[r²SCAN on HSE06 geometries] wurtzite AlN (P6_3mc), substitutional Li impurity at the Al site, defect charge -1, electron spin 1/2, point symmetry close to C_3v: summed spin population Σρ(Al) = 0.00 electrons, summed spin population Σρ(Li) = 0.02 electrons, summed spin population Σρ(N) = 0.99 electrons
[r²SCAN] beta-Ga2O3 (C2/m), substitutional Al impurity at the Ga site adjacent to a substitutional Al impurity at the Ga site, q = 0, 6-fold coordinated Ga site, host Ga–O bond lengths 1.94–2.08 Å (remark: such values missed their lab check): O 1s core-electron binding energy shift ΔCEBE referenced to defect-free bulk (initial-state model, mean of 2 atoms at a distance of 1.3 Å from the defect centre) = -0.21 eV, O 1s core-electron binding energy shift ΔCEBE referenced to defect-free bulk (initial-state model, mean of 2 atoms at a distance of 2.3 Å from the defect centre) = -0.18 eV, O 1s core-electron binding energy shift ΔCEBE referenced to defect-free bulk (initial-state model, mean of 2 atoms at a distance of 2.5 Å from the defect centre) = -0.06 eV, O 1s core-electron binding energy shift ΔCEBE referenced to defect-free bulk (initial-state model, mean of 4 atoms at a distance of 3.1 Å from the defect centre) = -0.14 eV
[r²SCAN + Landauer transport] substitutional Co (Si site) at the (101) twin boundary of NiSi in the MnP structure, 0.99 solutes per nm² of boundary (remark: this method missed its lab check on pure metals' clean boundaries; a lower structure may exist; what a magnetic solute adds depends strongly on the functional; may not be converged): spin-up resistance-area product = 4.51 fΩ m², spin-down resistance-area product = 4.85 fΩ m²
[HSE06 on r²SCAN geometries] amorphous In-Zn oxide (In:Zn = 1:2), O atom (bonded to 2 In and 2 Zn at 1.96 to 2.16 Å), defect-free, quenched sample 3 (remark: such values missed their lab check; a learned potential made the glass): ¹⁷O quadrupolar coupling constant C_Q = 1.87 MHz
[r²SCAN] SiC (P63mc), Sc on Si's site at the Si core of the basal 90° Shockley partial, 4H polytype, Burgers vector 1/3⟨1-100⟩, line along ⟨11-20⟩, glide plane (0001), core structure: glide set, with the single-period reconstruction, one defect per 12.3 Å of line (remark: not checked against measurements): core-site defect level (+1/0) above bulk Ev = 1.02 eV, core-site defect level (0/-1) above bulk Ev = 1.38 eV, (0/-1) transition level above the bulk valence band maximum for the defect in bulk material = 0.23 eV
[r²SCAN-D4/SMD//B3LYP-D4 with no outer waters] aqueous conversion of [Y(C6H4O7)(H2O)5]⁻ (dodecahedral, singlet, ligand bound by 1 alcohol O and 2 carboxyl O) to [Y(C6H5O7)(OH)(H2O)3]⁻ (capped trigonal prismatic, singlet, ligand bound by 1 alcohol OH and 2 carboxyl O, protonated at coordinated alcohol O), balanced by liquid water; ligand, in any protonation state: citrate (remark: not checked against measurements): Gibbs energy change under standard-state conditions at 25 °C = -2.6 kJ mol⁻¹
[r²SCAN+rVV10] Cl-covered RuAl(110) (4.0 Cl/nm² on the terrace), etch step *RuCl3 + *Cl → RuCl4(g) (the Ru is an adatom, and takes Cl from the terrace), simulation cell with a 1.00 nm² cross-section parallel to the surface (remark: not checked against measurements; a structure isn't fully relaxed; r2SCAN+rVV10's magnetism here may be an artefact; the open-shell product is less sure): max_(i<j) (Ej − Ei) along the reaction path, including desorption = 6.13 eV
[r²SCAN-D4//ωB97X-D3(BJ)] vapor-phase conversion of Ru(CO)3 into RuHF(CO)3 via HF oxidative addition (remark: the same calculation in ωB97M-V missed its lab check on activation energies): enthalpy of activation at 298 K (singlet pathway, from separated reactants) = -32.7 kJ mol⁻¹
[r²SCAN with a full core hole] amorphous oxide with a metal composition of In:Ga:Zn = 2:2:1, O atom (neighbours Ga at 1.87 Å (which has 4 O), Zn at 2.03 Å (4 O), In at 2.26 Å (6 O), In at 2.61 Å (6 O)), no defects, quench #8, broadening = 1 eV, energy calibrated to expt. ZnO peak (remark: not checked against measurements; a learned potential made the glass): peak absorption cross section at the oxygen K edge (1st peak out of 2) = 1.15 Mb, peak absorption cross section at the oxygen K edge (2nd peak out of 2) = 0.90 Mb
[HSE] O3W (P2_1/c), substitutional Be impurity at the W site (remark: this charge state isn't settled): Be–O nearest-neighbour bond length for charge -4 = 1.55 Å, distance of the Be atom from the lattice site, charge -4 = 0.85 Å
[r²SCAN+rVV10] cluster of 2 Mg atoms on a single layer of 1T-PtSe2, minimum-energy configuration found, non-reacted with the surface (remark: this method missed its lab check): energy gain per atom on clustering of isolated adatoms (positive if clustering is favorable) = -0.01 eV, energy to remove one atom from the cluster as an isolated adatom = -0.01 eV, energy per atom relative to the bulk metal = 0.83 eV, energy released per atom on forming the adsorbed cluster from free gas-phase atoms (positive if exothermic) = 0.98 eV
[optB88-vdW//rev-vdW-DF2] elementary step CH3CHC* → CH2CHC* + H* on the Al/Cu-terminated η2-CuAl(001) surface, with cell axes ordered b < c < a (remark: the same calculation in rev-vdW-DF2 missed its lab check; the barrier may be too low, as DFT didn't follow the whole path): transition-state energy relative to the adsorbed reactant = 1.12 eV